[HSE12s] magnesium zirconium niobium nitride Mg4ZrNb3N8 (#166): density of states N(E) averaged over approximately E_F ± 0.4 eV = 0.216 states/eV per atom
[DFT-HSE06] lanthanum ruthenium rhodium germanide La2Ru3RhGe4 (#115): density of states N(E) averaged over approximately E_F ± 0.4 eV = 0.334 states/eV per atom
[DFT-HSE06] NbPd2Al3 (P4/mmm), Hf substituting for Nb, 1 in 4: density of states N(E) averaged over approximately E_F ± 0.4 eV = 0.293 states/eV per atom
[TM] La2Zn4GaAl3 intermetallic (#115): density of states N(E) averaged over approximately E_F ± 0.4 eV = 0.307 states/eV per atom
[DFT-HSE06] TcF2Cl2 (#65): density of states N(E) averaged over approximately E_F ± 0.4 eV = 0.349 states/eV per atom
[DFT-PBEsol] CaPd4Au8 intermetallic (#12), neutral vacancy on the gold sublattice (V_Au) (10-fold site), 26-atom supercell: density of states N(E) averaged over approximately E_F ± 0.4 eV = 0.424 states/eV per atom
[DFT-r2SCAN] TiPd (P4/mmm), Co substituting for Pd, 1 in 16: density of states N(E) averaged over approximately E_F ± 0.4 eV = 1.139 states/eV per atom
[DFT-r2SCAN] Nb3MoRu intermetallic (#15): density of states N(E) averaged over approximately E_F ± 0.4 eV = 0.473 states/eV per atom
[AM05] TiHfZr7 (P-6m2): density of states N(E) averaged over approximately E_F ± 0.4 eV = 1.043 states/eV per atom, energy relative to the composition-weighted average of TiZr8 and TiHf8 in their P6/mmm forms = -14.93 meV atom⁻¹
[r²SCAN+SOC] L12 Cu3Au, indium atom occupying a copper lattice site (In_Cu), with 4.17% indium: density of states N(E) averaged over approximately E_F ± 0.4 eV = 0.295 states/eV per atom
[DFT-HSE06] palladium telluride Pd3Te8 (#148), neutral palladium on the tellurium site (Pd_Te) (4-fold site), 33-atom supercell: density of states N(E) averaged over approximately E_F ± 0.4 eV = 0.444 states/eV per atom
[r²SCAN+SOC] tantalum niobium carbide Ta5NbC6 (#164), neutral vacancy on the tantalum sublattice (V_Ta) (site 2 of 3), 48-atom supercell: density of states N(E) averaged over approximately E_F ± 0.4 eV = 0.290 states/eV per atom
[DFT-r2SCAN] ordered Hf0.25Zr0.75 (#25), neutral zirconium on the hafnium site (Zr_Hf), 32-atom supercell: density of states N(E) averaged over approximately E_F ± 0.4 eV = 0.977 states/eV per atom
[DFT-PBEsol] strontium palladium nickel arsenide Sr2PdNi3As4 (#115), antimony atom occupying an arsenic lattice site (Sb_As) (site 3 of 3), with 12.5% antimony: density of states N(E) averaged over approximately E_F ± 0.4 eV = 0.582 states/eV per atom
[DFT-HSE06] manganese iron zinc nitride MnFe2ZnN (#123): density of states N(E) averaged over approximately E_F ± 0.4 eV = 0.254 states/eV per atom, spin polarization ratio near the Fermi energy = -55.01 %, largest local spin magnetic moment μ_spin = 3.485 Bohr magnetons
[r²SCAN+SOC] Hf3Zr3FeBi2 (P31m), Ti substituting for Zr, 1 in 9: density of states N(E) averaged over approximately E_F ± 0.4 eV = 0.758 states/eV per atom